Simulation summary

Within r²SCAN, WOsPt [Pnma] (wavelength: 633, thickness: 10) is found to have a least plasma energy over polarisations of 2.65 eV, a reflectance at 633 nm of 60 %, a plasmonic quality −ε1/ε2 at 633 nm of 0.00, a lightness L* of 82, a redness a* of 1 and a yellowness b* of -2.
YB₂C₂ [P4/mbm] (wavelength: 633, thickness: 10) was studied in r²SCAN, where its least plasma energy over polarisations equals 5.19 eV, its ratio of the second-greatest to the greatest of the three principal plasma energies equals 1, its width of the clear window above the lowest plasmon equals 0.00 eV, its reflectance at 633 nm equals 43 %, its plasmonic quality −ε1/ε2 at 633 nm equals 0.03 and its lightness L* equals 57.
Within r²SCAN, KCo2P2 [I4/mmm] (wavelength: 633, thickness: 10) is found to have a least plasma energy over polarisations of 1.01 eV, a reflectance at 633 nm of 48 %, a plasmonic quality −ε1/ε2 at 633 nm of 0.00, a lightness L* of 74, a redness a* of -3 and a yellowness b* of 17.
CsZr₂Se₆ [Immm] (wavelength: 633, thickness: 10) was studied in r²SCAN, where its least plasma energy over polarisations equals 0.06 eV, its reflectance at 633 nm equals 37 %, its plasmonic quality −ε1/ε2 at 633 nm equals 0.00, its lightness L* equals 65, its redness a* equals 2 and its yellowness b* equals 12.